First-principles data

O-vacancy defect close to the Al<sub>2</sub>O<sub>3</sub> (amorphous)/ZnO(11-20) heterointerface, d = 2.3 Å from interface 1 into ZnO, NN: 4 Zn | r²SCAN (remark: one site in one model; one charge is only metastable; the same calculation in HSE06 missed its lab check) | trap energy E<sub>T</sub> − E<sub>V</sub> for the +2/+1 transition, with respect to the ZnO valence band 1.48 eV